DFT results

r2SCAN+SOC gives Sc2PtPd (110) [Fm-3m] (t_film = 6.9 Å) a workfunction of 3.74 eV. rMS-RPBEl predicts that a (110) film of MgRu2Al3 (about 9 Å thick (on the ordered crystal's own axes), with Ga for the outermost Al) has a workfunction of 4.19 eV. HSEsol predicts that CaLaNiCu (010) [Amm2] (t_film = 5.9 Å) has a workfunction of 3.34 eV. optPBE-vdW gives Pd5Cu2Sb (100) [I4/mmm] (t_film = 10.1 Å) a workfunction of 4.88 eV. HSE06 predicts that TaMnCo2 (110) [Fm-3m] (t_film = 8.3 Å) (remark: doubtful: the result may owe much to the strain of another method's geometry) has a workfunction of 4.86 eV. HSE06 predicts that a slab model of the (010) surface of V3W3Cr2 (thickness ≈ 8 Å, indexed as {110} in the underlying tetragonal cell) has a workfunction of 4.89 eV. r2SCAN+SOC predicts that NbGa (001) [I4_1/amd] (t_film = 14.8 Å) has a workfunction of 4.03 eV. vdW-DF2 predicts that an isolated sheet of PbZnSe2 [P6_3mc] (thickness of 2 layers) (remark: doubtful: the k-mesh, or the interpolation on it, may be too coarse) has a workfunction of 2.56 eV. HSE12 gives CaPt2AlSi (100) [P4/nmm] (t_film = 16.5 Å) a workfunction of 3.82 eV. r2SCAN predicts that a slab model of the (110) surface of TiTaMoIr (thickness ≈ 9 Å, Rh substituted for the outermost Ir) has a workfunction of 4.60 eV. BEEF-vdW gives the (110) surface of MnFe4PtNi4 [P4mm] (7.2 Å film) a workfunction of 4.83 eV. mBEEF predicts that SrMgAu5 (100) [I-4m2] (t_film = 7.1 Å) has a workfunction of 4.53 eV.